compound & case & method & remark & result \\
\hline
normal-density amorphous SiO2 generated by bond switching & reaction Si-O + HBr → Si-Br + H-O of one molecule with one Si-O bond, at one 1.6 Å bond picked as typical, with the attacked Si bonded to 4 O, and the leaving O to 2 Si at an angle of 147° to the bond, in the product & r²SCAN+rVV10 & the glass is a bond-switching model; the attacked bond doesn't fully break & interatomic distance from the attacked Si center to the leaving-group O 1.78 Å; d(Si–Br) between the attacked atom and the Br from the molecule 2.59 Å; distance of the transferred hydrogen atom from the molecule's bromine atom 3.84 Å; r(leaving O···transferred H) 0.98 Å \\
phosphorus-doped oxide (PSG) with 1 P per 8 Si (Si32P4O74 cell) & reaction Si-O + H2S → Si-SH + H-O of one molecule with one Si-O bond, at one 1.61 Å bond picked as typical, with the attacked Si bonded to 4 O, and the leaving O to 2 Si at an angle of 158° to the bond, with the molecule beside it, before it reacts & r²SCAN+rVV10 & the glass is a bond-switching model & interatomic distance from the attacked Si center to the leaving-group O 1.62 Å; d(Si–S) between the attacked atom and the S from the molecule 4.01 Å; distance of the transferred hydrogen atom from the molecule's sulfur atom 1.34 Å; r(leaving O···transferred H) 4.00 Å \\
Zn2SiO4 with an amorphous structure & reaction Si-O + NH3 → Si-NH2 + H-O of one molecule with one Si-O bond, at one 1.63 Å bond picked as typical, with the attacked Si bonded to 4 O, and the leaving O to 1 Si and 2 Zn at angles of 124° and 129° to the bond, in the product & r²SCAN+rVV10 & a learned potential made the glass; other bonds change too; the attacked bond doesn't fully break & interatomic distance from the attacked Si center to the leaving-group O 1.83 Å; d(Si–N) between the attacked atom and the N from the molecule 1.87 Å; distance of the transferred hydrogen atom from the molecule's nitrogen atom 3.39 Å; r(leaving O···transferred H) 0.98 Å \\
amorphous Si40O70 (SiOₓ, x = 1.75) & reaction Si-O + HBr → Si-Br + H-O of one molecule with one Si-O bond, at one 1.64 Å bond picked for a low product, with the attacked Si bonded to 4 O, and the leaving O to 2 Si at an angle of 128° to the bond, in the product & r²SCAN+rVV10 & the glass is a bond-switching model & interatomic distance from the attacked Si center to the leaving-group O 3.12 Å; d(Si–Br) between the attacked atom and the Br from the molecule 2.18 Å; distance of the transferred hydrogen atom from the molecule's bromine atom 5.67 Å; r(leaving O···transferred H) 0.97 Å \\
CaMgSi2O6 with an amorphous structure & reaction Si-O + NH3 → Si-NH2 + H-O of one molecule with one Si-O bond, at one 1.7 Å bond picked for a low transition state, with the attacked Si bonded to 5 O, and the leaving O to 2 Si at an angle of 126° to the bond, at the transition state & r²SCAN+rVV10 & a learned potential made the glass; other bonds change too & interatomic distance from the attacked Si center to the leaving-group O 2.36 Å; d(Si–N) between the attacked atom and the N from the molecule 1.92 Å; distance of the transferred hydrogen atom from the molecule's nitrogen atom 1.04 Å; r(leaving O···transferred H) 1.65 Å \\